Simulation summary

tetragonal Fe2GaAl (space group P4/mmm, tetragonal) was studied in DFT (r2SCAN), where its average Bader volume of Fe equals 13.9 Å^3, its average Bader volume of Ga equals 14.8 Å^3 and its average Bader volume of Al equals 8.6 Å^3.
Within hybrid DFT (HSE06), NaFeVSe3 (space group P21/m) is found to have a calculated band gap Eg of 0.3 eV.
Within r2SCAN+rVV10, AuInTe2 (space group Pbcn) is found to have a Vzz at the Au nucleus of -48.5 ×10²¹ V/m², a gold electric field gradient (EFG) asymmetry parameter of 0.13, a magnitude of the Au quadrupole coupling constant of 642 MHz and a max. NQR freq. (Au) of 322 MHz.
Within r2SCAN+rVV10, a film of Ru(10-11) (P6_3/mmc) on SiO2(10-10) (P3_221) is found to have an interface dipole barrier of 0.20 eV.